Simulation summary

monoclinic hafnium dioxide (P21/c), Os_Hf, charge -1, spin 1/2, about C1 symmetry, nucleus: Os with 6 O at 2.01 to 2.21 Å, part of the defect and with the most spin by PBEsol on HSE06 geometries -> local spin population from Voronoi analysis 0.768 electrons